First-principles data

Calculations on Ta3Cu2Al3 [P3m1] with PET-OMAD-S (machine-learned potential) yield a compression modulus of 124 GPa. With MACE-MPA-0 (machine-learned potential), we obtain for Ca2Hf3O8 [C2/m, #12] a compression modulus of 118 GPa. With MACE-MPA-0 (machine-learned potential), we obtain for HfRhCoGa [F-43m, #216] a compression modulus of 198 GPa. With DFT (LDA), we obtain for ZrMnZn4 [F-43m, #216] a compression modulus of 146 GPa. With PET-OMat-S (machine-learned potential), we obtain for Sc4SbTe3S [Cm, #8] a compression modulus of 50 GPa. With PET-OMat-S (machine-learned potential), we obtain for Fe3RuP4 [C2, #5] a compression modulus of 188 GPa. Calculations on Ti4GeN3 [P6_3/mmc, #194] with MACE-MPA-0 (machine-learned potential) yield a compression modulus of 215 GPa. Calculations on Co8Mn3AlGa4 [Pm-3m, #221] with DFT-PBEsol yield a compression modulus of 211 GPa.